MACE-MPA-0 (machine-learned potential) run on DyNi₂Pb [Fm-3m] finished: average volume per atom = 18 Å3/atom
PET-OMat-S (machine-learned potential) run on CrNi₆Pd [P4/mmm] finished: average volume per atom = 11 Å3/atom